First-principles data

With r2SCAN, we obtain for Ca3GaSn3 (C2/m, #12) a bulk modulus of 44 GPa.
With r2SCAN, we obtain for Sc2Fe3Ga4 (Fmmm, #69) a bulk modulus of 105 GPa.
Calculations on Ti5FeZn4 (P4/mmm, #123) with r2SCAN yield a bulk modulus of 121 GPa.
With r2SCAN, we obtain for Y2RhGa2 (C2/m, #12) a bulk modulus of 88 GPa.
Calculations on CoSi64 (R-3m, #166) with r2SCAN yield a bulk modulus of 97 GPa.
With r2SCAN+rVV10, we obtain for CrTeSe4 (C2/m, #12) a bulk modulus of 34 GPa.
With r2SCAN, we obtain for BiAlO4 (Cmmm, #65) a bulk modulus of 194 GPa.
With r2SCAN+U, we obtain for Ca6Co3FeO12 (C2, #5) a bulk modulus of 145 GPa.
With r2SCAN, we obtain for Mg4MnB10 (P6/mmm) a bulk modulus of 160 GPa.
With r2SCAN, we obtain for VMnRuSi (F-43m, #216) a bulk modulus of 279 GPa.
Calculations on ScIrAu2 (P4/mmm, #123) with r2SCAN yield a bulk modulus of 181 GPa.
Calculations on Ba6Au3O (Cmc21, #36) with r2SCAN yield a bulk modulus of 23 GPa.
Calculations on TaNb6W (P4/mmm, #123) with r2SCAN yield a bulk modulus of 192 GPa.
With r2SCAN, we obtain for Sc2MnFeGe2C (Cm) a bulk modulus of 111 GPa.
Calculations on Ti3BiN (Cmcm, #63) with r2SCAN yield a bulk modulus of 119 GPa.
Calculations on Hf2NiSi2 (C2/m, #12) with r2SCAN yield a bulk modulus of 176 GPa.
With r2SCAN, we obtain for TiMoFe4 (F-43m, #216) a bulk modulus of 163 GPa.
With r2SCAN, we obtain for La5Ag3 (P4/mmm, #123) a bulk modulus of 38 GPa.
With r2SCAN, we obtain for CaMn6As4 (P-6m2, #187) a bulk modulus of 65 GPa.
With r2SCAN, we obtain for Ca2SnS3 (P-3m1, #164) a bulk modulus of 60 GPa.
With r2SCAN, we obtain for LaYMgGa (F-43m) a bulk modulus of 50 GPa.
Calculations on Sc3Zn4Si2 (P-62m, #189) with r2SCAN yield a bulk modulus of 102 GPa.
Calculations on Hf2AuGa3 (Cm, #8) with r2SCAN yield a bulk modulus of 134 GPa.
With r2SCAN, we obtain for Sc3CrMn8 (P1, #1) a bulk modulus of 62 GPa.
Calculations on MgIrIn2 (Cmcm, #63) with r2SCAN yield a bulk modulus of 93 GPa.
Calculations on YSc2InO (P4/mmm, #123) with r2SCAN yield a bulk modulus of 98 GPa.
With r2SCAN, we obtain for Mg6Zn5In (P2/m, #10) a bulk modulus of 54 GPa.
With r2SCAN, we obtain for YCoGe (Pnma, #62) a bulk modulus of 94 GPa.
With r2SCAN, we obtain for BaAg2Ta2O7 (I4/mmm, #139) a bulk modulus of 160 GPa.
With r2SCAN, we obtain for Y5ZrRh6 (Immm, #71) a bulk modulus of 124 GPa.
Calculations on MgMnF4 (C2/c, #15) with r2SCAN+U yield a bulk modulus of 87 GPa.
Calculations on Nb2PtTe6 (C2/m) with r2SCAN+rVV10 yield a bulk modulus of 33 GPa.